According to DFT-r2SCAN, rhombohedral YRh₄Ga₃ (R3̄m) has a density of 9.73 g cm⁻³, an energy above the lowest-energy combination of other phases of 25 meV atom⁻¹, a cohesive energy of the solid of 5.08 eV per atom and an electronic DOS g(E_F) of 0.24 per eV per atom.
At the r2SCAN+rVV10 level, tetragonal Sc₄SbTe₃ (I4/mmm) shows a density of 5.65 g cm⁻³, an energy above the lowest-energy combination of other phases of 50 meV atom⁻¹, a cohesive energy of the solid of 4.67 eV per atom and an electronic DOS g(E_F) of 0.58 per eV per atom.
At the DFT-r2SCAN level, LuZnGaO4 (P21/m) shows a density of 7.46 g cm⁻³ and a cohesive energy of the solid of 5.44 eV per atom.
At the r2SCAN0 level, PrHfF7 (P21) shows a density of 5.01 g cm⁻³ and an energy above the lowest-energy combination of other phases of 29 meV atom⁻¹.
At the DFT-r2SCAN level, monoclinic Ca₂Zr₃O₈ (C2/m) shows a density of 4.30 g cm⁻³, an energy above the lowest-energy combination of other phases of 59 meV atom⁻¹ and a cohesive energy of the solid of 6.95 eV per atom.
At the DFT-r2SCAN level, Pr2CuSi (P21/m) shows a density of 6.22 g cm⁻³, an energy above the lowest-energy combination of other phases of 32 meV atom⁻¹ and an electronic DOS g(E_F) of 0.78 per eV per atom.
According to DFT-r2SCAN, cubic perovskite RbZnF₃ (Pm3̄m) has a density of 4.98 g cm⁻³, an energy above the lowest-energy combination of other phases of -20 meV atom⁻¹ and a cohesive energy of the solid of 3.79 eV per atom.
According to DFT-r2SCAN, CaAu2O4 (I41/a) has a density of 9.09 g cm⁻³, an energy above the lowest-energy combination of other phases of -215 meV atom⁻¹ and a cohesive energy of the solid of 4.14 eV per atom.
According to r2SCAN+rVV10, MgSc2Te4 (C2/m) has a density of 5.16 g cm⁻³ and a cohesive energy of the solid of 4.22 eV per atom.
At the DFT-r2SCAN level, monoclinic LaMg₃Ir (P2₁/m) shows a density of 5.75 g cm⁻³, an energy above the lowest-energy combination of other phases of 38 meV atom⁻¹, a cohesive energy of the solid of 3.61 eV per atom and an electronic DOS g(E_F) of 0.50 per eV per atom.
At the DFT-r2SCAN level, cubic ZrCu₂Cd (Fm3̄m) shows a density of 8.58 g cm⁻³, an energy above the lowest-energy combination of other phases of 2 meV atom⁻¹, a cohesive energy of the solid of 3.81 eV per atom and an electronic DOS g(E_F) of 0.33 per eV per atom.
At the DFT-r2SCAN level, monoclinic RuNbO₄ (C2/m) shows a density of 6.40 g cm⁻³, a cohesive energy of the solid of 6.04 eV per atom and an electronic DOS g(E_F) of 0.193 per eV per atom.
At the rev-vdW-DF2 level, rhombohedral ScAl₂CON (R3̄m) shows a density of 3.48 g cm⁻³ and an energy above the lowest-energy combination of other phases of 19 meV atom⁻¹.
According to DFT (LDA), Y4Mg3Ir2 (P2/m) has a density of 6.39 g cm⁻³, an energy above the lowest-energy combination of other phases of 36 meV atom⁻¹ and an electronic DOS g(E_F) of 0.71 per eV per atom.
At the DFT-r2SCAN level, tetragonal LaCoSiN (P4/nmm) shows a density of 6.62 g cm⁻³, an energy above the lowest-energy combination of other phases of -75 meV atom⁻¹, a cohesive energy of the solid of 5.64 eV per atom and an electronic DOS g(E_F) of 0.36 per eV per atom.
According to DFT-r2SCAN, orthorhombic SrPtIn₂ (Cmcm) has a density of 8.66 g cm⁻³, an energy above the lowest-energy combination of other phases of -33 meV atom⁻¹, a cohesive energy of the solid of 3.86 eV per atom and an electronic DOS g(E_F) of 0.41 per eV per atom.